Calculated properties

DFT-PBEsol gives CaMg2Te3 [Immm] a frequency of the lowest Γ-point optical mode (negative values denote imaginary frequencies) of 62.30 1/cm, a mean electronic dielectric constant ε_∞ of 8.220 and a zero-frequency electronic refractive index (directional average) of 2.867.